According to DFT (PBEsol), a 4-atom Sn cluster on bare α-Al2O3(0001) (unreacted with the surface) (remark: the same calculation in r2SCAN+rVV10 missed its lab check; the flat form isn't level) has an energy of the heaped or upright form less the flat-lying form of 0.55 eV.